tetragonal Np₂Pt₂In (P4/mbm) was studied in LDA (VWN) (remark: not the ground state), where its mean density of states in a window of roughly ±0.2 eV centred on EF equals 3.423 states/eV per atom, its spin polarization near the Fermi level equals 81.68 % and its maximum atom-resolved spin moment equals 3.325 Bohr magnetons.
Within HSE06, rhombohedral Lu₂SnSe (R3̄m) is found to have a mean density of states in a window of roughly ±0.2 eV centred on EF of 0.203 states/eV per atom, a Fermi velocity averaged over the Fermi surface of 6.225 10⁵ m/s, a G_Hill of 33.13 GPa, a VRH Young's modulus of 83.56 GPa, an elastic stiffness coefficient c11 of 88.29 GPa and an elastic stiffness coefficient c12 of 38.08 GPa.
Within r²SCAN, tetragonal Fe₄CoPt₃ (P4/mmm) (lattice parameters set to Fe₄CoNi₃ values) is found to have a mean density of states in a window of roughly ±0.2 eV centred on EF of 0.620 states/eV per atom, a spin polarization near the Fermi level of -54.75 % and a maximum atom-resolved spin moment of 2.947 Bohr magnetons.
tetragonal Sc₅PSe₄ (I4/m) was studied in r²SCAN-L, where its mean density of states in a window of roughly ±0.2 eV centred on EF equals 0.509 states/eV per atom.